Computed values

[DFT (r2SCAN)] Sc₂SbSe (#166), Ta at the Sc position, 1/14 substitution: electronic density of states near the Fermi level (within about 0.4 eV) = 0.403 states/eV per atom
[PET-OMAD-S (machine-learned potential)] TaNb₂Si₂Ge₄ (#1): bulk modulus = 157 GPa
[DFT (r2SCAN)] Mg₃Ga₁₃ (#38), Al at the Ga position (site 3 of 7), 1/26 substitution: substitution energy E_sub = 0.04 eV
[DFT-PBEsol] Au3In2Bi2 (C2/m), (110) surface, 8.1 Å film (remark: doubtful: the cells may differ in a second way, such as a distortion that only some of them made, so their differences needn't come from the stated change): surface energy σ = 0.58 J/m2
[HSEsol] NbRuP (#62), (001) slab, t_film = 10.7 Å (remark: doubtful: it includes the strain energy of another functional's geometry): surface energy σ = 3.21 J/m2
[DFT-PBEsol] VNbO₄ (#35), (100) slab, t_film = 13.1 Å: surface energy σ = 0.69 J/m2
[r²SCAN-L] Ti₃C₂N (#71), (010) slab, t_film = 8.5 Å: workfunction = 3.66 eV
[DFT (r2SCAN)] HfPtGe (#189), (10-10) slab, t_film = 17.4 Å: electronic density of states near the Fermi level (within about 0.2 eV) = 0.484 states/eV per atom
[rev-vdW-DF2] Co₂AlSi₂ (#164), Ag at the Co position, 1/12 substitution (remark: doubtful: it includes the strain energy of another functional's geometry): substitution energy E_sub = 2.57 eV
[DFT (LDA)] Mg2Zr2Zn, (001) film, about 10 Å thick (on the ordered crystal's own axes), with In for the outermost Mg: calculated bandgap energy = 0.00 eV
[rev-vdW-DF2] NbPd₉Ag₂ (#123), neutral Ag-on-Pd antisite defect (site 2 of 4), supercell of 24 atoms: electronic density of states near the Fermi level (within about 0.4 eV) = 0.774 states/eV per atom
[vdW-DF-cx] V₂TaMoS₈ (#25), As at the S position (site 4 of 4), 1/16 substitution: electronic density of states near the Fermi level (within about 0.4 eV) = 0.473 states/eV per atom, total spin moment ms of the cell = 0.002 μ_B, largest on-site spin moment = 0.001 μ_B
[DFT (r2SCAN)] HfZrAuAg (#99), (110) slab, t_film = 9.8 Å: electronic density of states near the Fermi level (within about 0.2 eV) = 0.657 states/eV per atom
[DFT-PBEsol] MgCd2SSe2 (P3m1): unit cell dimension a = 3.885 Å, c = 9.513 Å, ρ = 5.863 g/cm^3, average nearest-neighbour interatomic distance = 2.723 Å, minimum distance between any two atoms = 2.647 Å
[WC] Hf3Ge3N8 (C2), Ga substituting for Ge (site 1 of 2), 1 in 6: total spin moment ms of the cell = 1 μ_B, largest on-site spin moment = 0.181 μ_B
[DFT (LDA)] YSi₂ (yttrium disilicide), slab cut parallel to the (110) plane, thickness ≈ 8 Å: workfunction = 4.03 eV
[optB88-vdW] Sb₂S₂Se (#160), As at the Se position, 1/7 substitution (remark: doubtful: it includes the strain energy of another functional's geometry): substitution energy E_sub = 1.21 eV
[PBEsol+DMFT] LiNbO₂ (lithium niobite) (#194): largest long-lived d-shell local moment in the paramagnetic state = 0.000 μ_B, largest equal-time local magnetic moment of any d shell = 1.512 μ_B
[rVV10] VSnS₄ (#13), ultrathin sheet, 2-layer slab: average nearest-neighbour interatomic distance = 2.391 Å, thickness excluding van der Waals radii = 8.733 Å, mean interlayer d-spacing = 5.768 Å
[DFT-PBEsol] Zr2NbPd (P4/mmm): formation energy per atom = -0.35 eV atom⁻¹
[DFT (r2SCAN)] YRuZn₂ (#139), Hg at the Zn position, 1/16 substitution: unit cell dimension a = 4.044 Å, c = 8.301 Å, average of the 12 shortest interatomic distances from the doping site = 2.945 Å, relative change in mean atomic volume = 1.325 %
[DFT (r2SCAN)] LaAgInGa (#216), (110) slab, t_film = 7.5 Å: average nearest-neighbour interatomic distance = 3.033 Å, slab thickness d between the centres of the outermost atoms = 5.885 Å, minimum distance between any two atoms = 3.002 Å
[hybrid DFT (HSE06)] Zr₆FeAl₂ (#189), neutral Fe-on-Al antisite defect, 27-atom simulation cell, with respect to the elemental phases (remark: doubtful: it includes the strain energy of another functional's geometry): ΔEf = 2.92 eV
[SevenNet-0 (machine-learned potential)] Zn₃RuOs₂F₁₈ (#143): bulk modulus = 19 GPa